First-principles data

* isolated neutral Ru–Re diatomic system, lowest state identified, atoms colliding head-on, vs. initial relative kinetic energy: scalar-relativistic ωB97M-V (remark: not checked against measurements; lacks spin-orbit coupling, which matters here) r$_{min}$ at 1 eV 1.733 Å, r$_{min}$ at 3 eV 1.665 Å, r$_{min}$ at 10 eV 1.538 Å, r$_{min}$ at 30 eV 1.374 Å, r$_{min}$ at 100 eV 1.159 Å
* an isolated pair of neutral O and Rh atoms, lowest electronic state found, head-on collision, by centre-of-mass energy: scalar-relativistic LDA (remark: not checked against measurements) r$_{min}$ at 1 eV 1.280 Å, r$_{min}$ at 3 eV 1.247 Å, r$_{min}$ at 10 eV 1.160 Å, r$_{min}$ at 30 eV 1.019 Å, r$_{min}$ at 100 eV 0.822 Å, r$_{min}$ at 300 eV 0.640 Å